DFT results

According to rev-vdW-DF2 on r²SCAN+rVV10 geometries, the reaction Hf-O + HBr → Hf-Br + H-O of one molecule with one Hf-O bond in glassy HfSiO4 (at one representative 2.11 Å Hf–O bond, attacked Hf coordinated by 6 O, leaving O by 1 Si and 2 Hf at 92° and 135° to that bond) (remark: not checked against measurements; a learned potential made the glass; the search is unsure in glasses with a metal) has a pre-reaction complex (PRC) formation energy from the free gas molecule and the empty glass host of 1.60 eV. At the rev-vdW-DF2 on r²SCAN+rVV10 geometries level, the reaction Si-OH + HBr → Si-Br + H2O of one molecule with one Si-OH bond in amorphous SiO2 with one OH group to six Si (modelled as Si36O75H6) (at one 1.61 Å bond picked as typical, with the attacked Si bonded to 4 O, and the leaving O to 1 H and 1 Si at an angle of 120° to the bond) (remark: not checked against measurements; the glass is a bond-switching model) shows a pre-reaction complex (PRC) formation energy from the free gas molecule and the empty glass host of 0.80 eV. According to PBE0-D3(BJ) on r²SCAN+rVV10 geometries, the reaction Ta-O + HBr → Ta-Br + H-O of one molecule with one Ta-O bond in amorphous Ta2O5 (at one 2.01 Å bond picked for a low transition state, with the attacked Ta bonded to 5 O, and the leaving O to 3 Ta at angles of 100° and 141° to the bond) (remark: not checked against measurements; a learned potential made the glass; the search is unsure in glasses with a metal) has a pre-reaction complex (PRC) formation energy from the free gas molecule and the empty glass host of 0.32 eV. At the r²SCAN on r²SCAN+rVV10 geometries level, the reaction B-C + CH3OH → B-OCH3 + H-C of one molecule with one B-C bond in amorphous SiBCN with 8% H (modelled as Si28B24N54C8H10) (at one 1.6 Å bond picked as typical, with the attacked B bonded to 2 N and 1 C, and the leaving C to 2 B and 2 Si at angles of 92°, 118° and 121° to the bond) (remark: not checked against measurements; the glass is a bond-switching model; other bonds change too; this glass's gap and easiest reactions may be those of defects) shows a pre-reaction complex (PRC) formation energy from the free gas molecule and the empty glass host of -0.60 eV. At the rev-vdW-DF2 on r²SCAN+rVV10 geometries level, the reaction Ga-O + NH3 → Ga-NH2 + H-O of one molecule with one Ga-O bond in glassy Ga2O3 (a single typical 2.01 Å bond between the attacked Ga (bound to 6 O) and the leaving O (bound to 3 Ga, angles to the bond 112° and 136°)) (remark: not checked against measurements; a learned potential made the glass; other bonds change too; the search is unsure in glasses with a metal; includes a lasting rearrangement of the glass) shows a pre-reaction complex (PRC) formation energy from the free gas molecule and the empty glass host of 1.42 eV. According to PBE0-D3(BJ) on r²SCAN+rVV10 geometries, the reaction Si-O + HCl → Si-Cl + H-O of one molecule with one Si-O bond in amorphous Si28B6P4O75 (BPSG, 3 B : 2 P : 14 Si) (single 1.61 Å bond picked for low TS energy, attacked Si 4-fold coordinated by O, leaving O 2-fold coordinated by Si, bond angle at that O 140°) (remark: not checked against measurements; the glass is a bond-switching model) has a pre-reaction complex (PRC) formation energy from the free gas molecule and the empty glass host of 0.08 eV. At the rev-vdW-DF2 on r²SCAN+rVV10 geometries level, the reaction B-N + HBr → B-Br + H-N of one molecule with one B-N bond in sp²-bonded amorphous BN (a single typical 1.44 Å bond between the attacked B (bound to 3 N) and the leaving N (bound to 3 B, angles to the bond 110° and 119°)) (remark: not checked against measurements; the glass is a bond-switching model) shows a pre-reaction complex (PRC) formation energy from the free gas molecule and the empty glass host of 0.49 eV. According to rev-vdW-DF2 on r²SCAN+rVV10 geometries, the reaction Si-O + NH3 → Si-NH2 + H-O of one molecule with one Si-O bond in glassy ZrSiO4 (one representative site: d(Si–O) = 1.64 Å, attacked Si neighbors 4 O, leaving O neighbors 1 Si + 2 Zr, ∠Si–O–X = 113°, 132° from this bond) (remark: not checked against measurements; a learned potential made the glass; other bonds change too; the search is unsure in glasses with a metal) has a pre-reaction complex (PRC) formation energy from the free gas molecule and the empty glass host of -1.06 eV. At the rev-vdW-DF2 on r²SCAN+rVV10 geometries level, the reaction Sn-O + H2O → Sn-OH + H-O of one molecule with one Sn-O bond in glassy SnO2 (a single typical 2.04 Å bond between the attacked Sn (bound to 7 O) and the leaving O (bound to 3 Sn, angles to the bond 109° and 133°)) (remark: not checked against measurements; a learned potential made the glass; other bonds change too; the search is unsure in glasses with a metal) shows a pre-reaction complex (PRC) formation energy from the free gas molecule and the empty glass host of 0.76 eV. At the r²SCAN on r²SCAN+rVV10 geometries level, the reaction Si-N + HBr → Si-Br + H-N of one molecule with one Si-N bond in amorphous Hf2Si2O5N2 (at one 1.78 Å bond picked for a low transition state, with the attacked Si bonded to 2 O and 2 N, and the leaving N to 1 Si and 3 Hf at angles of 98°, 112° and 136° to the bond) (remark: not checked against measurements; a learned potential made the glass; other bonds change too; the search is unsure in glasses with a metal) shows a pre-reaction complex (PRC) formation energy from the free gas molecule and the empty glass host of 0.86 eV. At the r²SCAN on r²SCAN+rVV10 geometries level, the reaction Ga-O + NH3 → Ga-NH2 + H-O of one molecule with one Ga-O bond in amorphous InGaZnO4 (at one 1.84 Å bond picked as typical, with the attacked Ga bonded to 4 O, and the leaving O to 2 Ga and 1 Zn at angles of 118° and 122° to the bond) (remark: not checked against measurements; a learned potential made the glass; other bonds change too; the search is unsure in glasses with a metal) shows a pre-reaction complex (PRC) formation energy from the free gas molecule and the empty glass host of 0.61 eV. According to PBE0-D3(BJ) on r²SCAN+rVV10 geometries, the reaction S-S + H2O → S-OH + H-S of one molecule with one S-S bond in glassy GeS2 (one 2.06 Å site chosen for a low transition-state energy, attacked S having 1 S and 1 Ge nearest neighbours, leaving S having 1 S and 1 Ge, at an angle of 100° to the bond) (remark: not checked against measurements; a learned potential made the glass) has a pre-reaction complex (PRC) formation energy from the free gas molecule and the empty glass host of -0.41 eV. At the r²SCAN on r²SCAN+rVV10 geometries level, the reaction Ca-O + NH3 → Ca-NH2 + H-O of one molecule with one Ca-O bond in glassy CaMgSi2O6 (one typical bond of length 2.44 Å, attacked Ca linked to 5 O, leaving O linked to 1 Si, 1 Mg and 2 Ca making 90°, 95° and 123° with the bond) (remark: not checked against measurements; a learned potential made the glass; the search is unsure in glasses with a metal) shows a pre-reaction complex (PRC) formation energy from the free gas molecule and the empty glass host of 0.56 eV. At the PBE0-D3(BJ) on r²SCAN+rVV10 geometries level, the reaction Si-H + CH3OH → Si-OCH3 + H2 of one molecule with one Si-H bond in hydrogenated amorphous Si network (H12Si108) in which 10% of the atoms are H (one 1.49 Å bond picked to give a low product, attacked Si with 1 H + 3 Si and leaving H with 1 Si) (remark: not checked against measurements; a learned potential made the glass; some cells of the glass have a lower form) shows a pre-reaction complex (PRC) formation energy from the free gas molecule and the empty glass host of -0.23 eV. According to r²SCAN on r²SCAN+rVV10 geometries, the reaction Si-O + CH3OH → Si-OCH3 + H-O of one molecule with one Si-O bond in methylated silica glass (SiCOH) with equal numbers of methyl groups and Si atoms (simulation cell Si22C22O33H66) (attack on Si bonded to 3 O and 1 C, cleaving one typical 1.63 Å bond to O that bridges 2 Si at 130°) (remark: not checked against measurements; the glass is a bond-switching model) has a pre-reaction complex (PRC) formation energy from the free gas molecule and the empty glass host of -0.17 eV. At the r²SCAN+rVV10 level, the reaction Si-Si + HBr → Si-Br + H-Si of one molecule with one Si-Si bond in SiOₓ (amorphous, x = 1.75, cell formula Si40O70) (at one 2.32 Å bond selected for low transition-state energy, attacked Si coordinated by 3 O and 1 Si, leaving Si by 3 O and 1 Si, its other bonds at 104°, 114° and 115° to the breaking bond) (remark: not checked against measurements; the glass is a bond-switching model) shows a pre-reaction complex (PRC) formation energy from the free gas molecule and the empty glass host of -0.41 eV.